DFT results

Fe2ClI5 [Amm2]
functional: rev-vdW-DF2
formation energy: -0.5 eV/atom

SnCo2Cr [Fm-3m]
functional: DFT (r2SCAN)
volume: 13 Å³/atom

Zr4C3P [R-3m]
functional: hybrid DFT (HSE06)
density of states within about 0.2 eV of the Fermi level: 0.128 states/eV per atom
shear modulus (Hill average): 152.3 GPa
Young's modulus (Hill average): 367.3 GPa
elastic constant C11: 401.9 GPa
elastic constant C12: 108.3 GPa
elastic constant C13: 115.2 GPa

Al7Sb5As2 [R3m]
functional: hybrid DFT (HSE06)
volume: 27 Å³/atom